{"compound": "WRe2Os2C", "space_group": "P-6m2, No. 187", "method": "DFT-r2SCAN", "magnetic moment [μB/atom]": 0.00}
{"compound": "Co3NiPt5(191) slab", "space_group": "Cmcm, No. 63", "method": "DFT-r2SCAN", "surface energy [J/m2]": 1.81}